Task: estimate the PET-OMAD-S (machine-learned potential) result for Pb2SnSiO8 [No. 65].
Answer: atomic volume 12.0 Å³ per atom

Task: estimate the LDA result for PdRhSc2 [No. 225].
Answer: atomic volume 16.2 Å³ per atom

Task: estimate the r2SCAN result for SiGeN2O [No. 1] (+0.75% biaxial strain in the (001) plane).
Answer: atomic volume 12.4 Å³ per atom

Task: estimate the LAK result for Mg2AgCa3 [No. 123].
Answer: atomic volume 29.8 Å³ per atom

Task: estimate the MACE-MPA-0 (machine-learned potential) result for TaIrRhIn [I-4m2].
Answer: atomic volume 16.3 Å³ per atom

Task: estimate the PBEsol result for PtRuSc2 [No. 123].
Answer: atomic volume 16.5 Å³ per atom

Q: What does r2SCAN give for Zn2CdS2Se [No. 119] (at 1 GPa)?
A: The atomic volume is 22.2 Å³ per atom.

Q: What does r2SCAN give for PdBaGe3 [No. 107] (-1% uniaxial strain along [110])?
A: The atomic volume is 21.7 Å³ per atom.

Task: estimate the HSE06 result for kesterite-type copper zinc germanium sulfide.
Answer: atomic volume 18.9 Å³ per atom

Q: What does SOGGA give for GaAgZr2 [No. 123]?
A: The atomic volume is 18.4 Å³ per atom.

Task: estimate the PET-OMat-S (machine-learned potential) result for Na2LaBiSe4 [P2/m].
Answer: atomic volume 28.3 Å³ per atom

Q: What does HISS give for Ge5S2Se2Te [No. 160]?
A: The atomic volume is 23.6 Å³ per atom.

Q: What does PET-OMAD-S (machine-learned potential) give for GaIrLaN [No. 129]?
A: The atomic volume is 17.2 Å³ per atom.

Q: What does mBEEF give for TaNbSi3C5 [P3m1]?
A: The atomic volume is 11.8 Å³ per atom.

Task: estimate the r2SCAN+rVV10 result for V2MoS6 [No. 148] (+2.4% uniaxial strain along [11-20]).
Answer: atomic volume 17.6 Å³ per atom

Q: What does r2SCAN give for wurtzite beryllium sulfide (+2% biaxial strain in the (0001) plane)?
A: The atomic volume is 15.0 Å³ per atom.

Task: estimate the SevenNet-0 (machine-learned potential) result for ScLuCsF7 [No. 38].
Answer: atomic volume 16.3 Å³ per atom

Q: What does HSE06+D3(BJ) give for C2Br4S2 [No. 14]?
A: The atomic volume is 24.8 Å³ per atom.

Task: estimate the MACE-MPA-0 (machine-learned potential) result for L12 Pt3Ni [No. 221].
Answer: atomic volume 14.6 Å³ per atom

Q: What does HSE06 give for InAg6 [No. 12]?
A: The atomic volume is 18.3 Å³ per atom.

Task: estimate the r2SCAN result for CaRbCsClI3 [No. 44].
Answer: atomic volume 45.2 Å³ per atom

Task: estimate the PBEsol result for Pt2CaSiGe [No. 107].
Answer: atomic volume 17.9 Å³ per atom

Q: What does rVV10 give for Sn3Se3S2Te [No. 1]?
A: The atomic volume is 27.0 Å³ per atom.

Task: estimate the HSE06 result for Pb2CaSbBr2Cl [P4/mmm].
Answer: atomic volume 34.4 Å³ per atom